DFT results

silver gold chloride AgAuCl2 (space group R-3m) by LAK => computed energy band gap 0.5 eV